Compound & Space group & Case & Method & Calculated band gap [eV] \\
\hline
Hf2SnSe6 & P-3m1 & +1.5% biaxial strain in the (0001) plane & HSE06+D3 & 1.28 \\
orthorhombic intermetallic SrAgZn$_{2}$Ga & Imm2 & same cell size and shape as SrMgZn$_{2}$Ga & DFT (r2SCAN) & 0.00 \\
monoclinic MgIn$_{2}$GeN$_{4}$ & Pm & - & r²SCAN0 & 2.32 \\
rhombohedral intermetallic BaCuInSn & R3m & same cell size and shape as BaPdInSn & hybrid DFT (HSE06) & 0.00 \\